DFT results

We ran optB88-vdW//rev-vdW-DF2 on Rh(C2H5)(PF3)2* + H* → Rh(PF3)2* + C2H6* on Rh(111) (remark: this method puts whole depositions too far uphill) and found that its ΔEr (each adsorbed species calculated separately) is -0.03 eV. When a-Al2O3/a-InGa3Zn2O8 interface with a nearby oxygen vacancy (1.9 Å into the amorphous Al2O3 from interface 2, at a site bonded to 2 Al) is calculated with r²SCAN (remark: one site in one model; one charge is only metastable; not converged with the cell's size; a lower structure may be missing; the same calculation in HSE06 missed its lab check), the (+2/+1) charge transition level above the VBM of amorphous InGa3Zn2O8 is 3.47 eV and the (+2/0) charge transition level above the VBM of amorphous InGa3Zn2O8 is 2.92 eV. We ran r2SCAN+rVV10 on the band of the antisymmetric N-H stretch of weakly hydrogen-bonded NH2 bonded to Si (one mode per cell) at the reacting site after the step N-H* + MoO2Cl2 → N-MoO2Cl* + HCl on 2×1-reconstructed (100) face of silicon with each row consisting of identically oriented NH2–Si–Si–H dimers (1.2 nm² cell) (remark: the product may have lower forms) and found that its wave number (harmonic) is 3609 1/cm and its harmonic vibrational frequency upon H-to-D isotopic substitution is 2662 1/cm. When the Sc-terminated ScSi(010) surface with one Sc atom at 2.6 Å depth replaced by C (axes c < a < b, C relaxes off the site) is calculated with rev-vdW-DF2 (remark: run without spin, though it may be magnetic; metastable, as the impurity lies lower away from the site), the height of the carbon atom over the uppermost atoms of the pristine surface is -2.36 Å, the off-centre displacement of the carbon atom is 1.80 Å, the C–Si NN distance is 1.88 Å, the C–Sc NN distance is 2.14 Å, the QTAIM charge of C is -2.11 e and the largest shift in a host atom's position is 0.25 Å. When the reaction O-H* + Mo(C6H6)2 → O-Mo(C6H6)(C6H6·H)* on a-Ta2O5 with an OH site density of 4.7 sites/nm² (1.27 nm² cell, gas at 10 Pa) is calculated with transition-state theory on optB88-vdW//r2SCAN+rVV10 (remark: r2SCAN+rVV10 missed its lab check on sticking probabilities; a lower path may exist; a structure isn't fully relaxed; one patch of a glass that a learned potential made; the product can fall back, so it assumes a further step that takes 1 s; the slab has a lower form), the log10(net TOF / s⁻¹) at 150 °C, without competing reactions is -1.1, the log10(net TOF / s⁻¹) at 250 °C, without competing reactions is -2.2, the log10(net TOF / s⁻¹) at 350 °C, without competing reactions is -4.1 and the log10(net TOF / s⁻¹) at 450 °C, without competing reactions is -5.5. We ran HSE06 on r2SCAN geometries on a Zn atom (neighbours O at 1.93, 1.99, 2.02 and 2.14 Å; nearest metal Zn at 2.71 Å; 3.87 Å from the defect) at an O vacancy holding one H (charge 0; as H on metal; the missing O was bonded to 2 In and 1 Ga; nearest metals Ga at 1.7 Å, In at 2.6 Å, Ga at 2.9 Å, Zn at 3.2 Å and Ga at 3.5 Å) in InGaZnO4 (amorphous, low density, 5.53 g/cm³) (remark: not checked against measurements; a learned potential made the glass; it may ionize in a larger cell; the isotropic part lacks core polarization; this form is never the stable one in HSE06) and found that its ⁶⁷Zn isotropic hyperfine parameter A_iso is 26.1 MHz, its ⁶⁷Zn hyperfine tensor eigenvalue closest to zero is 24.8 MHz, its principal value of A(⁶⁷Zn) with the second-largest magnitude is 25.8 MHz and its largest-magnitude ⁶⁷Zn A-tensor principal component is 27.7 MHz. When an isolated neutral Na–Co atom pair (lowest electronic state found, classical scattering by the repulsive part of the potential, by centre-of-mass energy) is calculated with scalar-relativistic PBE0 (remark: not checked against measurements), the MTCS at 100 eV is 2.68 Å², the MTCS at 300 eV is 1.52 Å², the MTCS at 1000 eV is 0.713 Å² and the MTCS at 3000 eV is 0.331 Å². We ran r2SCAN-D4//ωB97X-D3(BJ) on the gas-phase dissociative electron attachment e⁻ + PtMe3(OH) → PtMe3⁻ + OH (remark: not checked against measurements) and found that its 0 K thermochemical threshold energy is 1.32 eV. We ran LDA + Kubo-Greenwood on PBEsol geometries on randomly distributed substitutional W on Si sites in tungsten silicide (I4/mmm) (3.2 per 100 lattice sites, or 5% of the Si sites, atoms at rest, averaged over directions) (remark: not checked against measurements; the host has few or slow carriers, so it may be off severalfold; spin-orbit coupling, which is left out, would probably raise it) and found that its residual electrical resistivity is 272 μΩ·cm and its residual electrical resistivity normalized by defect concentration is 86 μΩ cm per % of sites. When V_O with added H near the a-HfO2/a-In2O3 interface (0.0 Å into the amorphous HfO2 from interface 1) is calculated with r²SCAN (remark: one site in one model; shallow levels aren't counted; the passivant doesn't stay bonded at the defect; includes a wider rearrangement of the stack; its depth differs with its charge), the stable defect charge from VBM to CBM of amorphous In2O3 is 3 e. When the gas-phase dissociative ionization e⁻ + i-C3F7OCH3 → CH3OC(CF3)2⁺ + F + 2 e⁻ (parent molecule: heptafluoroisopropyl methyl ether) is calculated with PBE0-D3(BJ)//ωB97X-D3(BJ), the 0 K thermochemical threshold energy is 12.74 eV. We ran TASK on L10 CuAu (remark: not checked against measurements; the lattice has imaginary phonons at 295 K in one or more functionals) and found that its product of bulk resistivity and electron mean free path for current along a, with constant mean free path is 7.35 ×10⁻¹⁶ Ω m², its (ρ₀λ)_c, constant mean free path is 9.09 ×10⁻¹⁶ Ω m² and its ρλ averaged over directions at constant λ is 7.85 ×10⁻¹⁶ Ω m². When calcium- and titanium-codoped wurtzite GaN, with 25% and 25% of cation sites occupied, respectively (stress-free, one quasi-random Ga24Ca12Ti12N48 cell) is calculated with r2SCAN+rVV10, the mean Z* of Ga normal to the c axis is 2.81 e, the mean transverse (Born) effective charge Z*T of Ga for displacement and polarization along c is 2.89 e, the mean Z* of Ca normal to the c axis is 2.26 e, the mean transverse (Born) effective charge Z*T of Ca for displacement and polarization along c is 2.36 e, the mean Z* of Ti normal to the c axis is 3.52 e and the mean transverse (Born) effective charge Z*T of Ti for displacement and polarization along c is 3.55 e. We ran r2SCAN+rVV10 on rev-vdW-DF2 geometries on an ordered monolayer of the thiol C12H23F3S (R-SH → RS* + ½ H2, R = 12,12,12-trifluorododecyl) on clean Mo(110) (remark: this kind of calculation missed its lab check) and found that its coverage Γ of lowest E per molecule (tested at 3.58, 4.09 and 4.77) is 3.58 molecules/nm². We ran rev-vdW-DF2 on sigma-phase Ta2Al and found that its phonon cutoff frequency ν_max, excluding LO–TO splitting is 387 1/cm, its phonon zero-point energy is 0.034 eV per atom and its vibrational contribution to the molar entropy at 298 K, per mole of formula units is 97.6 J/(mol K). We ran binary-encounter-Bethe (BEB) theory on Hartree-Fock orbitals with an ωB97M-V threshold on gaseous SFBr (name: bromofluorosulfur) (remark: not checked against measurements) and found that its total electron impact ionisation cross-section at 10 eV is 0.0564 Å², its total electron impact ionisation cross-section at 12 eV is 0.390 Å², its total electron impact ionisation cross-section at 15 eV is 1.30 Å², its total electron impact ionisation cross-section at 20 eV is 2.96 Å², its total electron impact ionisation cross-section at 30 eV is 5.36 Å² and its total electron impact ionisation cross-section at 50 eV is 7.35 Å². When aqueous-phase [Sb(H3SiO4)(OH)2(H2O)] (seesaw, singlet, ligand bound by 1 O, protonated at O ×3; ligand, in any protonation state: silicate) is calculated with B3LYP-D4/C-PCM with no outer waters, the Sb–O bond distance to the ligand is 2.042 Å, the Sb–OH bond length is 2.035 Å and the antimony–water bond length is 2.637 Å. We ran GGA-PBEsol on a (111) superlattice of perovskite SrTiO3 and BaTiO3 (3 and 1 cation planes in turn, stress-free, space group Cm, pseudocubic axes a ≤ b ≤ c) (remark: the same calculation in r2SCAN+rVV10 missed its lab check; the cell is polar, so this may be a frozen ferroelectric's response; its symmetry isn't settled; omits the quantum motion that keeps real SrTiO3 non-polar) and found that its soft-mode frequency along the a axis is 6 1/cm, its soft phonon frequency for polarization along b is 6 1/cm, its frequency of the c-polarised soft phonon is 96 1/cm, its relative weight of the soft mode in the phonon part of the permittivity (E ∥ a) is 0.33, its relative contribution of the soft mode to the lattice dielectric constant along b is 0.27 and its fractional soft-mode contribution to ε_ion along c is 0.44. When F⁺ fragment ion production via e⁻ + TaHF3 → TaHF2 + F⁺ + 2e⁻ in the gas phase is calculated with ωB97M-V//ωB97X-D3(BJ) (remark: not checked against measurements; a ground state's spin is unsure), the 0 K thermochemical threshold energy is 23.46 eV. We ran scalar-relativistic PBE0 on an isolated pair of neutral I and Lu atoms (lowest electronic state found, relative to the separate atoms) (remark: not checked against measurements) and found that its interaction potential at an internuclear distance of 0.4 Å is 8211.5 eV, its interaction potential at an internuclear distance of 0.45 Å is 5642.9 eV, its interaction potential at an internuclear distance of 0.5 Å is 4003.3 eV, its interaction potential at an internuclear distance of 0.6 Å is 2169.9 eV, its interaction potential at an internuclear distance of 0.7 Å is 1237.6 eV and its interaction potential at an internuclear distance of 0.8 Å is 730.3 eV. When a Si dangling bond (backed by three O) near the interface of SiO2 on Si(001) under 1.5% biaxial tension (3.6 Å into the amorphous SiO2 from interface 2, total charge 0, reaction: Si• + H2 → Si-H + H) is calculated with r²SCAN (remark: one path at one site in one model; only H's modes are counted; the same calculation in HSE06 missed its lab check), the ZPE(TS) − ZPE(initial state), H isotope is -0.119 eV, the zero-point energy correction to the forward activation energy, with deuterium is -0.084 eV, the zero-point correction to the reverse barrier with hydrogen is -0.062 eV, the change in reverse barrier height due to zero-point energy, D case is -0.044 eV, the ΔE_ZPE (reaction, H) is -0.057 eV and the zero-point energy correction to the reaction energy, with deuterium is -0.040 eV. We ran B2GP-PLYP-D3(BJ)//ωB97X-D3(BJ) on the gas-phase dissociative ionization e⁻ + TiCl3(NEtMe) → TiCl3⁺ + NEtMe + 2 e⁻ (remark: not checked against measurements) and found that its 0 K thermochemical threshold energy is 12.17 eV. When a Ga atom (neighbours O at 1.82, 1.82 and 1.87 Å; nearest metal Zn at 2.71 Å; 1.87 Å from the defect) at an O vacancy (charge +1; the missing O was bonded to 2 Ga and 1 Zn; nearest metals Ga at 1.9 Å, Zn at 2.2 Å, Ga at 2.9 Å, Ga at 3.0 Å and Ga at 3.6 Å) in amorphous GaZnO_x (Ga/Zn = 1/1) is calculated with r²SCAN (remark: a learned potential made the glass; this form is never the stable one in HSE06), the local s spin magnetization inside the PAW sphere is 0.040 electrons, the spin-up minus spin-down p occupancy of the atom's PAW sphere is 0.075 electrons and the nd↑ − nd↓ in the atom's PAW sphere is 0.015 electrons. We ran RPBE//r2SCAN+rVV10 on the reaction Ge-H* + HfCl4 → Ge-HfCl3* + HCl (ligand exchange on a hydrogen-ended surface) on H-terminated Ge(111) with one H per top-layer Ge atom (1.25 nm² cell) (remark: not checked against measurements) and found that its precursor-state adsorption energy before reaction (negative = bound) is 0.39 eV, its reaction energy ΔE, separated reactants → separated products is 1.65 eV, its product-complex energy relative to the separated reactants (products adsorbed, not yet desorbed) is 1.90 eV and its ΔE_des of the gaseous product is -0.25 eV. We ran rev-vdW-DF2 on the splitting of Ta(C2H4)(CH3)3Cl* into Ta(CH3)3Cl* and C2H4* on the Al3Ta(110) surface with aluminum as the outermost layer (remark: a lower path, on which other bonds change too, may exist) and found that its Ta-C bond length in the transition state (breaking bond) is 3.39 Å, its TS imaginary mode frequency with a frozen slab (absolute value) is 110 1/cm, its net atomic Bader charges summed over the adsorbate in the transition state is -1.55 e and its ZPE(TS) − ZPE(reactant state) is -0.02 eV. We ran ωB97M-V/SMD//B3LYP-D4 on the intermediate in the aqueous cleavage of the Si-C bond of SiF3-CH3 (a cluster model of a low-k organosilicate) by OH⁻ (2 further explicit waters, etchant at 1 mol/L, associative path; at this point: adduct) and found that its Wiberg index of the scissile Si–C bond to the leaving group is 0.77, its intrinsic atomic orbital partial charge on the central silicon atom is 1.91 e, its q_IAO(leaving C) is -0.94 e and its WBI(Si–O, new bond) is 0.68. We ran r2SCAN+rVV10 on Al- and Ta-codoped o-ZrO2 (Pca2₁), Al at 3.12% and Ta at 3.12% of the cation sublattice (stress-free, one quasi-random Zr30AlTaO64 cell, lowest unconstrained path found for polarization reversal in 32 formula units) and found that its saddle-point volume per cation site is 33.78 Å³ and its calculated band gap Eg (at the transition state) is 4.39 eV. We ran r2SCAN+rVV10//rev-vdW-DF2 on AlClI2_ads → AlClI_ads + I_ads on aluminum-terminated Al3Ti(110) (remark: the same calculation in rev-vdW-DF2 missed its lab check) and found that its activation barrier relative to the adsorbed reactant is 0.06 eV and its ETS relative to the gas-phase reactant is -2.33 eV. We ran HSE06-D3(BJ)//r2SCAN+rVV10 on tetrakis(ethylmethylamido)hafnium adsorbed on a full inhibitor layer of (dimethylamino)trimethylsilane (bound by SiMe3(NMe2) + H* → SiC3H9* + C2H7N; 2.8 per nm²) on a-SiO2 with an OH site density of 4.1 sites/nm² (1.45 nm² cell) (remark: not checked against measurements; one patch of a glass that a learned potential made; the slab has a lower form) and found that its molecular adsorption energy (negative if bound) is -0.77 eV. We ran ωB97M-V//ωB97X-D3(BJ) on F⁺ fragment ion production via e⁻ + LuF3 → LuF2 + F⁺ + 2e⁻ in the gas phase (remark: not checked against measurements) and found that its 0 K thermochemical threshold energy is 23.92 eV. When a neutral N atom on Si's site in Si(110) surface with H termination (1.25 nm² cell) is calculated with RPBE//r2SCAN+rVV10 (remark: r2SCAN+rVV10 missed its lab check), the segregation energy from the sixth atomic layer to the top atomic layer, with that site's H gone to the gas as ½ H2 (negative if favourable) is -1.97 eV. We ran PBE0-D3(BJ)//ωB97X-D3(BJ) on the gas-phase dissociative electron attachment e⁻ + MoHCl2 → MoCl2⁻ + H (remark: not checked against measurements) and found that its 0 K thermochemical threshold energy is 0.00 eV.